Formula & Case & Functional & Remark & Result \\
\hline
surface reaction Al(CH₃CH(CH₂)CH₃)I2(ads) → AlI₂(ads) + CH₃CH(CH₂)CH₃(ads) on Al-terminated γ-TiAl(110) & - & RPBE//rev-vdW-DF2 & this method puts whole depositions too far uphill & reaction energy with each species adsorbed separately -0.02 eV \\
bare molybdenum(110) & reaction AlMe3 → AlMe2* + Me* (AlMe3 = trimethylaluminium), 1.12 nm² cell & optB88-vdW//r2SCAN+rVV10 & not checked against measurements & reaction energy from the separated reactants to the adsorbed products -2.25 eV \\